Relaxed structures from a DFT study of As on Al's site near the interface of Al2O3 on cation-terminated In0.5Ga0.5As(001)

They can include metastable forms and reference structures, such as a clean host or a free molecule. Learned potentials proposed many of the starting structures, and made any amorphous part.

A periodic cell (Al58As48Ga28H2In28O98), relaxed in r2SCAN:
262
Lattice="11.849 0 0 0 11.7451 0 0.4268 0.5867 31.418" pbc="T T T"
In 6.526 5.621 0.008
In 0.45 0.107 0.059
Ga 9.093 3.116 0.089
O 7.873 10.597 0.102
Ga 2.661 3.285 0.222
In 11.411 6.624 0.268
In 6.132 0.073 0.42
Ga 8.97 9.286 0.838
Ga 2.917 9.187 0.866
As 4.386 4.733 1.508
As 7.65 1.807 1.658
As 10.264 4.708 1.651
As 7.543 7.468 1.741
As 1.688 1.662 1.825
As 1.55 7.477 1.824
As 10.549 10.777 1.888
As 4.444 10.645 2.004
In 0.071 3.233 3.115
In 5.939 3.279 3.079
Ga 9.034 0.375 3.229
Ga 3.12 6.091 3.18
Ga 8.902 6.081 3.239
In 6.022 8.976 3.28
In 0.097 9.124 3.324
Ga 3.028 0.36 3.396
As 1.712 4.648 4.637
As 7.658 10.55 4.632
As 4.484 1.811 4.729
As 10.334 1.854 4.713
As 7.543 4.642 4.698
As 4.356 7.605 4.727
As 10.315 7.58 4.685
As 1.708 10.56 4.798
In 6.069 0.263 6.143
In 0.128 6.144 6.125
Ga 8.985 9.093 6.142
In 11.921 0.336 6.169
Ga 3.068 3.239 6.167
Ga 8.956 3.247 6.188
In 6.007 6.162 6.173
Ga 3.059 9.097 6.232
As 1.703 1.778 7.645
As 10.36 4.704 7.63
As 7.611 7.652 7.634
As 4.456 10.572 7.649
As 10.337 10.572 7.619
As 7.632 1.747 7.653
As 4.417 4.699 7.651
As 1.687 7.618 7.655
Ga 3.082 0.304 9.095
Ga 9.005 0.291 9.117
In 6.034 3.234 9.104
In 11.948 3.238 9.127
Ga 3.066 6.165 9.112
Ga 9.007 6.189 9.08
In 6.023 9.103 9.145
In 11.928 9.109 9.094
As 1.69 10.582 10.543
As 10.377 1.747 10.612
As 4.44 1.777 10.579
As 1.693 4.735 10.589
As 7.649 4.723 10.554
As 4.437 7.596 10.608
As 10.365 7.625 10.585
As 7.635 10.581 10.592
Ga 3.075 3.269 12.016
Ga 9.022 3.281 12.03
Ga 3.012 9.077 11.991
Ga 8.992 9.09 12.032
In 12.007 0.295 12.093
In 6.089 0.364 12.056
In 6.079 6.153 12.093
In 11.976 6.198 12.102
As 4.403 10.57 13.353
As 1.729 1.865 13.521
As 7.668 1.877 13.534
As 4.454 4.674 13.542
As 10.377 10.521 13.49
As 10.399 4.697 13.561
As 7.694 7.616 13.566
As 1.69 7.686 13.605
Ga 3.12 0.302 14.814
In 5.965 9.133 14.827
Ga 9.091 0.359 14.874
Ga 3.095 6.158 14.98
In 6.005 3.228 15.1
In 11.994 3.285 15.106
Ga 9.071 6.132 15.082
In 11.787 9.009 15.121
As 7.58 10.686 16.131
As 1.56 10.791 16.215
As 4.52 7.645 16.415
As 4.557 1.47 16.478
As 10.442 1.676 16.496
As 7.682 4.659 16.566
As 1.805 4.756 16.555
As 10.371 7.462 16.763
Ga 2.87 9.154 17.377
Ga 8.873 9.276 17.619
Ga 3.091 2.956 17.69
In 6.541 6.656 17.808
Ga 9.008 2.974 17.992
In 6.518 0.349 18.057
In 0.413 0.555 18.095
O 1.593 8.043 18.186
In 0.531 6.23 18.41
O 7.328 8.499 18.494
O 9.405 10.669 18.616
O 1.747 2.117 18.724
O 8.005 1.623 18.883
H 9.796 3.858 18.995
O 4.346 3.307 19.062
O 2.718 10.211 19.07
O 3.42 6.023 19.528
Al 1.359 9.069 19.585
O 5.695 10.817 19.664
Al 4.693 4.915 19.78
O 6.141 5.979 19.759
O 0.907 4.69 19.877
Al 6.433 9.147 19.865
O 11.541 9.342 19.86
O 4.733 8.603 20.037
O 11.853 11.764 20.041
Al 10.329 10.706 20.072
Al 1.276 3.018 20.169
Al 4.029 10.245 20.25
O 11.75 6.952 20.456
Al 3.625 7.312 20.636
Al 8.127 1.456 20.698
O 6.348 2.103 20.826
Al 4.514 2.538 20.763
O 11.563 2.541 20.82
O 2.249 8.345 20.939
O 9.685 0.53 21.08
O 2.744 3.065 21.238
O 5.131 4.129 21.302
Al 0.594 5.63 21.337
O 7.108 8.258 21.257
Al 10.97 8.351 21.293
O 9.537 9.569 21.266
Al 6.269 6.677 21.438
O 8.65 3.098 21.455
Al 11.483 0.873 21.642
O 7.455 11.874 21.846
O 4.366 1.083 21.876
Al 10.385 3.315 21.932
Al 6.866 3.678 21.858
O 3.222 10.53 21.869
O 4.61 6.863 22.025
O 11.033 4.938 22.244
O 7.116 5.424 22.336
O 2.088 5.732 22.305
O 1.32 0.94 22.351
O 9.859 7.408 22.43
Al 8.472 8.585 22.43
Al 6.064 1.015 22.468
O 12.136 8.989 22.54
Al 2.093 9.188 22.52
Al 2.846 4.152 22.649
Al 9.043 11.453 22.747
Al 2.943 12.111 22.718
O 10.906 11.406 23.002
O 11.039 2.257 23.213
O 6.566 2.628 23.255
Al 10.3 6.056 23.46
O 8.585 9.937 23.637
O 1.504 3.679 23.742
O 4.162 4.673 23.654
Al 3.707 6.498 23.662
O 2.886 8.098 23.664
Al 1.065 1.974 23.81
O 7.585 7.663 23.805
Al 11.779 10.171 23.838
O 8.855 1.114 23.914
Al 7.397 5.945 24.021
O 1.732 10.278 24.102
O 9.027 5.135 24.241
O 2.901 1.282 24.258
O 6.161 12.149 24.269
Al 7.331 1.721 24.534
O 11.727 6.393 24.464
O 5.154 6.723 24.73
Al 1.114 5.116 24.772
Al 10.317 1.617 24.877
Al 8.162 8.907 25.067
Al 2.389 8.951 25.13
O 12.096 1.34 25.213
Al 5.027 4.769 25.223
O 6.82 4.789 25.214
O 2.614 5.857 25.263
O 6.322 9.495 25.342
O 10.985 9.524 25.26
O 9.431 7.529 25.549
Al 8.541 4.087 25.695
Al 11.379 7.757 25.735
Al 3.728 1.484 25.834
O 10.233 3.281 25.772
Al 5.352 8.1 25.843
Al 6.058 11.187 25.777
O 4.63 3.066 25.928
O 7.809 2.472 26.008
O 1.227 8.281 26.245
O 3.711 8.727 26.254
O 9.739 12.202 26.251
O 0.972 4.305 26.353
O 4.57 11.796 26.47
O 8.555 9.67 26.676
Al 10.253 10.475 26.709
Al 0.74 0.999 26.838
O 4.518 5.362 26.936
Al 2.599 5.076 27.018
Al 9.343 6.613 27.049
O 2.396 1.476 27.055
Al 11.376 3.622 27.109
O 11.105 6.55 27.068
O 6.518 7.453 27.069
O 12.082 11.135 27.088
O 6.935 12.004 27.142
O 8.727 4.986 27.241
Al 8.44 1.237 27.327
Al 2.581 8.058 27.63
Al 4.856 3.646 27.701
O 11.543 2.02 27.866
O 1.894 6.412 28.004
Al 7.586 8.808 28.01
Al 5.569 6.319 28.145
O 3.095 3.77 28.19
O 10.785 9.411 28.209
Al 5.409 12.058 28.302
O 4.911 2.055 28.409
O 6.021 9.707 28.429
O 8.768 2.621 28.506
O 6.26 4.593 28.476
Al 12.079 6.163 28.455
O 8.815 7.426 28.455
O 4.131 7.535 28.464
Al 12.179 10.366 28.638
Al 3.077 1.922 28.707
Al 7.997 4.181 28.712
O 11.696 4.455 28.708
O 1.928 9.485 28.724
O 9.222 12.001 28.781
O 3.695 11.866 29.087
Al 10.546 1.352 29.221
Al 5.176 8.56 29.438
Al 9.947 8.435 29.451
O 8.393 9.463 29.507
O 6.185 7.114 29.746
O 11.389 7.144 29.684
O 11.719 11.724 29.739
Al 3.009 10.459 29.759
Al 8.054 11.128 29.762
O 6.508 12.014 29.796
O 1.715 2.087 29.884
Al 0.627 3.492 30.008
O 8.323 4.718 30.424
O 10.877 2.626 30.564
O 4.179 9.391 30.596
H 4.138 3.233 30.677
O 1.482 4.603 31.055
O 10.44 8.816 31.16
O 2.144 10.792 31.254

A periodic cell (Al115As97Ga56H4In56O196, charge +2), relaxed in HSE06:
524
Lattice="11.849 11.7451 0 -11.849 11.7451 0 0.4268 0.5867 31.418" pbc="T T T"
In -5.337 5.654 0.03
In -5.34 17.402 0.024
Ga -2.768 3.136 0.075
O -3.981 10.577 0.137
O 7.881 10.586 0.141
In -11.33 11.844 0.096
In 0.506 11.838 0.096
Ga -2.776 14.882 0.085
Ga 2.683 3.323 0.242
Ga 2.675 15.063 0.246
In -0.431 6.614 0.275
In -0.436 18.364 0.276
In -5.709 11.793 0.469
In 6.148 11.794 0.479
Ga 2.935 9.153 0.846
Ga -8.915 9.156 0.852
Ga -2.878 9.265 0.851
Ga 8.975 9.269 0.86
As 4.407 4.749 1.524
As 4.404 16.49 1.521
As -1.583 4.708 1.652
As -4.194 13.543 1.661
As 7.662 13.548 1.66
As -1.585 16.456 1.654
As -4.304 7.454 1.765
As 1.558 7.461 1.823
As -10.133 13.417 1.835
As 1.709 13.411 1.834
As -4.304 19.202 1.765
As 1.556 19.206 1.824
As -1.289 10.765 1.882
As 10.568 10.769 1.884
As -7.408 10.618 2.02
As 4.44 10.616 2.017
In 0.065 3.219 3.109
In -5.903 15.011 3.076
In 0.063 14.963 3.107
In 5.947 15.012 3.074
Ga 3.119 6.082 3.198
Ga -2.809 12.105 3.228
Ga 9.044 12.108 3.23
Ga 3.118 17.825 3.196
Ga -2.937 6.066 3.257
In -5.829 8.959 3.289
In 6.02 8.96 3.29
In 0.105 9.109 3.31
Ga -2.939 17.813 3.258
In 0.107 20.855 3.314
Ga -8.817 12.09 3.411
Ga 3.029 12.089 3.408
As 1.707 4.624 4.633
As -4.19 10.528 4.628
As 7.659 10.531 4.63
As 1.706 16.366 4.631
As -1.51 1.841 4.712
As -4.305 4.617 4.697
As -7.489 7.589 4.735
As -1.522 7.574 4.68
As 4.361 7.592 4.738
As -7.357 13.548 4.724
As 4.49 13.547 4.719
As -1.512 13.584 4.71
As -4.305 16.361 4.698
As -1.522 19.319 4.681
As -10.142 10.536 4.798
As 1.705 10.536 4.795
In 0.124 6.123 6.11
Ga -2.864 9.071 6.143
Ga 8.985 9.072 6.143
In -5.782 11.987 6.125
In 6.064 11.991 6.125
In 0.126 17.866 6.11
In 0.066 0.309 6.153
Ga -2.898 3.223 6.193
Ga 3.062 3.217 6.168
In -5.846 6.131 6.162
In 6.003 6.13 6.163
Ga -8.793 9.074 6.239
Ga 3.053 9.077 6.238
In 0.064 12.054 6.152
Ga -2.897 14.965 6.193
Ga 3.062 14.96 6.165
As 1.693 1.743 7.63
As -1.492 4.69 7.618
As 4.415 4.678 7.646
As -4.244 7.616 7.618
As 1.674 7.589 7.648
As 7.608 7.614 7.618
As -7.39 10.556 7.637
As -1.51 10.551 7.614
As 4.454 10.561 7.638
As 10.341 10.551 7.615
As -4.229 13.457 7.648
As 1.693 13.489 7.628
As 7.617 13.46 7.647
As -1.488 16.43 7.617
As 4.415 16.421 7.644
As 1.678 19.328 7.648
In 0.089 3.208 9.091
Ga 3.055 6.137 9.104
Ga -2.855 6.159 9.074
In -5.829 9.071 9.112
In 0.07 9.078 9.082
In 6.019 9.073 9.103
Ga -8.779 12.019 9.085
Ga -2.857 11.997 9.112
Ga 3.063 12.02 9.088
Ga 8.992 12.001 9.106
In -5.831 14.942 9.088
In 0.09 14.949 9.096
In 6.02 14.949 9.091
Ga -2.853 17.897 9.073
Ga 3.058 17.875 9.108
In 0.074 20.819 9.078
As -4.22 4.691 10.546
As -10.165 10.539 10.533
As 1.669 10.551 10.542
As -4.214 16.423 10.54
As 1.671 4.693 10.564
As -1.497 7.6 10.576
As 4.435 7.585 10.574
As -4.227 10.529 10.58
As 7.628 10.524 10.573
As -7.428 13.491 10.567
As -1.481 13.466 10.585
As 4.425 13.49 10.567
As 10.362 13.471 10.578
As 1.675 16.432 10.573
As -1.488 19.336 10.571
As 4.438 19.318 10.582
In 0.127 0.26 12.035
Ga -2.845 3.24 12.005
Ga 3.044 3.232 11.999
In 6.06 6.128 12.041
Ga -2.876 9.042 12.035
Ga 3.012 9.048 11.968
Ga 8.981 9.035 12.024
In -5.796 12.047 12.014
In 6.064 12.045 12.004
Ga -2.849 14.968 12.01
Ga 3.049 14.967 12.004
Ga 3.021 20.785 11.976
In -5.783 6.138 12.069
In 0.103 6.151 12.066
In 0.108 11.998 12.071
In 0.106 17.891 12.073
As -7.441 10.513 13.363
As 4.413 10.52 13.358
As 1.668 1.815 13.485
As -1.474 4.657 13.542
As 4.432 4.666 13.484
As 1.675 7.644 13.547
As -1.523 10.499 13.5
As 10.37 10.484 13.464
As 7.643 13.548 13.48
As -4.221 13.553 13.488
As 1.684 13.552 13.507
As -1.472 16.392 13.541
As 4.441 16.39 13.5
As -4.186 7.581 13.585
As -4.172 19.297 13.555
As 1.682 19.376 13.56
In 5.977 9.075 14.826
Ga -8.76 12.021 14.76
Ga 3.093 11.999 14.782
Ga 9.071 12.058 14.831
Ga 3.063 6.122 14.93
In -5.85 9.142 14.882
Ga -2.868 12.034 14.89
Ga 3.084 17.862 14.941
In -0.037 8.991 15.038
In -5.869 14.947 14.993
In 6.008 14.935 15.001
In 0.105 3.237 15.077
Ga -2.797 6.084 15.068
In 0.089 14.959 15.082
Ga -2.821 17.792 15.069
In -0.019 20.742 15.053
As -10.241 10.708 16.219
As 1.591 10.703 16.218
As 7.568 10.664 16.161
As -4.397 10.762 16.316
As -7.325 13.231 16.335
As 4.507 7.573 16.384
As 4.553 13.209 16.397
As 4.516 19.317 16.386
As 1.779 4.708 16.49
As -1.496 13.36 16.483
As 10.393 13.353 16.482
As -4.208 16.292 16.537
As 7.661 16.293 16.532
As 1.77 16.45 16.497
As -1.434 7.451 16.691
As -1.441 19.173 16.674
Ga 2.914 9.077 17.405
Ga 2.91 20.805 17.412
Ga -3.081 9.112 17.498
Ga 8.782 9.076 17.51
Ga 3.025 14.623 17.612
Ga -8.762 14.66 17.635
In -5.415 6.454 17.79
In 6.418 6.456 17.798
In 6.333 12.021 18.049
In 0.367 12.228 17.986
In -11.413 12.255 18.005
Ga -2.986 14.579 18.018
Ga 8.902 14.599 17.98
O 1.563 8.026 18.174
O 1.541 19.752 18.162
In 0.54 6.203 18.302
In -5.754 12.149 18.277
In 0.49 17.952 18.301
O -4.449 8.151 18.404
O 7.342 8.209 18.389
O 1.63 2.136 18.591
O 1.603 13.85 18.583
O -4.003 13.251 18.939
O 7.855 13.253 18.922
O -7.505 15.09 18.956
H -2.204 15.454 19.041
H -2.202 3.695 19.054
O -9.006 10.025 19.095
O 2.855 10.075 19.094
O -3.082 10.163 19.121
O 8.749 10.197 19.098
O 4.287 15.06 19.063
O 3.36 6.022 19.524
O 3.345 17.785 19.518
Al 1.391 9.016 19.594
O 5.764 10.433 19.623
O -7.481 12.455 19.605
Al 1.381 20.751 19.583
Al 7.217 9.349 19.746
O -6.098 10.254 19.678
O 4.171 12.597 19.744
O 0.715 4.634 19.772
Al 4.581 4.852 19.798
Al -4.608 9.301 19.756
O 0.745 16.357 19.77
Al 4.564 16.649 19.809
O -5.787 17.606 19.787
O 6.072 17.556 19.806
O -0.32 21.086 19.836
O -0.297 9.374 19.859
O -0.198 11.798 19.933
O 11.659 11.769 19.928
Al 1.108 14.682 20.041
Al 1.178 2.975 20.072
Al -1.644 10.648 20.129
Al 10.218 10.63 20.108
Al -7.777 10.799 20.147
Al 4.048 10.852 20.153
O -0.062 18.695 20.449
O -0.001 6.99 20.48
Al -7.447 14.005 20.58
Al 8.075 13.176 20.706
As 4.345 14.061 20.651
O -0.353 2.491 20.823
Al -3.828 13.236 20.759
O 6.197 14.092 20.842
O 2.333 8.364 20.941
O -5.556 13.973 20.912
O -0.375 14.257 20.861
Al 3.107 6.821 21.005
Al 3.081 18.564 21.014
O 2.274 20.074 20.951
O 2.621 2.948 21.092
O -2.262 12.242 21.122
O 9.587 12.216 21.107
O 2.595 14.594 21.102
O -4.629 8.204 21.192
O 7.17 8.264 21.181
Al 0.433 17.253 21.24
Al 0.473 5.529 21.253
Al -0.793 8.359 21.344
Al -0.819 20.084 21.328
Al -5.625 6.72 21.364
Al 6.206 6.732 21.357
O -2.222 9.531 21.398
O -7.078 15.787 21.384
O 4.598 15.753 21.402
O -2.246 21.275 21.375
O 8.603 14.803 21.476
O -3.268 14.851 21.517
Al -0.423 12.584 21.625
Al 11.477 12.573 21.61
O -8.63 10.628 21.797
O 3.278 10.668 21.825
Al -1.491 3.279 21.95
O -4.483 11.949 21.933
O 7.324 11.997 21.883
Al -5.127 15.452 21.926
O 2.134 5.675 22.001
O 4.563 6.938 21.984
Al -1.557 15.037 21.981
Al 6.933 15.423 21.959
O 2.102 17.391 21.982
O 4.562 18.623 21.968
O -0.886 4.917 22.226
O -7.518 12.954 22.174
O 4.326 13.062 22.225
O -0.894 16.663 22.247
Al 3.093 4.096 22.437
O -10.568 12.675 22.386
O 1.255 12.682 22.412
O -4.906 17.208 22.357
O 6.941 17.164 22.355
O -1.908 7.401 22.469
Al -3.314 8.554 22.484
Al 8.509 8.56 22.472
O 0.399 9.069 22.53
Al 2.214 9.264 22.461
Al 3.007 15.864 22.514
O -1.938 19.145 22.453
O 0.359 20.79 22.517
Al 2.178 21.008 22.466
Al -5.842 12.85 22.623
Al 6.014 12.816 22.711
Al -2.852 11.507 22.812
Al 9.038 11.496 22.799
Al -8.943 12.115 22.816
Al 2.825 12.058 22.915
O -0.958 11.44 23.006
O 10.905 11.429 22.985
O -0.815 2.326 23.266
O -0.832 14.085 23.288
O 6.602 14.413 23.348
O -5.306 14.451 23.37
Al -1.554 6.044 23.504
Al -1.577 17.8 23.504
O 1.633 3.75 23.606
O 2.928 8.13 23.629
O -3.268 9.963 23.649
O 8.563 9.981 23.63
O 1.59 15.5 23.625
O 2.912 19.844 23.613
O 4.182 4.763 23.703
O 4.164 16.501 23.714
Al 1.076 2.061 23.796
Al 3.839 6.572 23.815
O -4.216 7.689 23.814
O 7.638 7.707 23.817
Al -0.009 10.242 23.806
Al 1.001 13.82 23.804
Al 3.828 18.313 23.833
Al -0.015 21.964 23.806
O 8.883 12.894 23.946
O 1.864 10.393 24.028
O -2.98 12.905 23.966
Al -4.579 6.006 24.064
Al -4.595 17.763 24.057
O 1.813 22.066 24.054
O -2.897 5.178 24.226
O -2.901 16.946 24.254
O -0.071 6.361 24.435
O -5.652 12.213 24.387
O 6.207 12.203 24.407
O -9.029 13.022 24.363
O 2.834 13.043 24.386
O -0.094 18.122 24.442
Al -4.488 13.524 24.604
Al 7.399 13.501 24.63
Al 1.215 5.117 24.721
O 5.332 6.846 24.706
O 5.325 18.566 24.717
Al 1.171 16.879 24.756
Al 10.34 13.45 24.931
Al -1.539 13.446 24.952
Al -3.646 8.95 25.083
Al 2.447 9.01 25.084
Al 8.207 8.958 25.079
Al 2.421 20.715 25.082
O 0.266 1.462 25.237
O 2.653 5.967 25.234
O -0.785 9.574 25.226
Al -6.794 16.361 25.242
O -5.045 16.535 25.246
O 6.808 16.519 25.235
O 2.636 17.7 25.239
O -0.811 21.32 25.227
O 0.251 13.202 25.254
Al 5.052 16.392 25.261
O -5.463 9.555 25.387
O 6.387 9.563 25.384
O -2.34 7.569 25.527
O -2.353 19.329 25.548
Al -3.286 4.162 25.726
Al -0.41 7.782 25.693
Al -3.307 15.908 25.726
Al -0.435 19.533 25.712
O -1.578 3.387 25.797
O -1.592 15.131 25.809
Al -6.422 8.173 25.893
Al 5.431 8.176 25.888
Al -5.736 11.235 25.871
Al 6.116 11.221 25.912
Al -8.131 13.2 25.892
Al 3.715 13.218 25.925
O -7.207 14.761 25.972
O 4.647 14.776 25.977
O -3.981 14.275 26.051
O 7.883 14.281 26.053
O 1.282 8.342 26.184
O 3.765 8.782 26.2
O 1.262 20.068 26.202
O 3.749 20.491 26.192
O 1.067 4.32 26.303
O -2.081 12.26 26.308
O 9.769 12.272 26.294
O 1.047 16.063 26.323
O -7.244 11.808 26.549
O 4.609 11.821 26.558
O -3.223 9.706 26.672
O 8.616 9.729 26.669
Al -1.535 10.519 26.698
Al 10.31 10.528 26.695
Al 0.768 1.058 26.842
O 4.545 5.364 26.879
Al 0.757 12.809 26.861
O 4.535 17.118 26.892
Al 2.643 5.121 27.015
O -0.681 6.593 27.048
Al -2.445 6.679 27.048
Al 2.631 16.86 27.031
Al -0.388 3.678 27.101
O -5.256 7.476 27.071
O 6.598 7.485 27.07
O 0.274 11.187 27.062
O -9.43 13.236 27.126
O 2.411 13.242 27.145
Al -0.417 15.426 27.12
O -0.698 18.324 27.054
Al -2.464 18.417 27.055
O 0.268 22.933 27.057
O -3.128 5.085 27.249
O -4.873 12.068 27.22
O 6.984 12.085 27.226
O -3.136 16.822 27.26
Al -3.374 13.059 27.402
Al 8.492 13.069 27.41
Al 2.633 8.112 27.58
Al 2.626 19.85 27.59
Al -6.986 15.422 27.741
Al 4.864 15.429 27.751
O -0.272 2.076 27.873
O -0.284 13.824 27.887
O 1.942 6.477 27.963
Al -4.194 8.858 28.022
Al 7.655 8.868 28.019
O 1.934 18.215 27.975
Al 5.615 6.35 28.114
Al 5.609 18.101 28.126
O 3.117 3.825 28.203
O -1.001 9.467 28.202
O 3.117 15.57 28.212
O -1.005 21.215 28.198
Al 0.287 6.225 28.446
O 4.194 7.573 28.379
O -5.771 9.71 28.418
O 6.072 9.724 28.405
Al -6.411 12.129 28.365
Al 5.444 12.137 28.384
O 4.188 19.32 28.394
O -2.964 7.49 28.455
O -6.922 13.854 28.476
O 4.926 13.859 28.479
O -3.128 14.452 28.531
O 8.71 14.464 28.529
O -5.598 16.39 28.479
O 6.253 16.397 28.476
Al 0.275 17.968 28.452
O -2.969 19.244 28.458
Al 0.4 10.411 28.608
Al 0.402 22.152 28.601
O -0.063 4.511 28.685
O 1.998 9.54 28.667
Al -3.86 16.002 28.732
Al 7.993 16.017 28.728
O -0.079 16.257 28.702
O 1.997 21.28 28.67
Al -8.75 13.71 28.763
Al 3.097 13.714 28.782
O -2.586 12.104 28.865
O 9.281 12.116 28.864
O -8.115 11.914 29.145
O 3.74 11.92 29.158
Al -1.202 13.114 29.267
Al 10.68 13.108 29.264
Al -6.632 8.578 29.418
Al 5.217 8.58 29.404
Al -1.839 8.493 29.451
O -3.383 9.536 29.489
O 8.464 9.551 29.484
Al -1.842 20.245 29.452
O -5.652 7.129 29.746
O 6.199 7.133 29.738
O -0.382 7.207 29.675
O -0.039 11.752 29.73
O -0.386 18.961 29.677
O -0.024 23.492 29.728
Al -8.797 10.482 29.758
Al 3.053 10.484 29.756
Al -3.757 11.183 29.795
Al 8.109 11.198 29.801
O -5.32 12.032 29.843
O 6.542 12.041 29.848
O 1.73 2.134 29.914
O 1.723 13.879 29.923
Al 0.659 3.545 30.029
Al 0.645 15.286 30.041
O -3.538 4.782 30.445
O -3.544 16.52 30.448
O -0.944 2.683 30.553
O -7.646 9.386 30.573
O 4.205 9.384 30.565
O -0.956 14.425 30.564
H -7.707 15 30.681
H 4.131 14.994 30.681
O 1.509 4.651 31.075
O 1.501 16.393 31.081
O -1.404 8.798 31.178
O -9.68 10.771 31.245
O 2.166 10.769 31.241
O -1.409 20.549 31.178
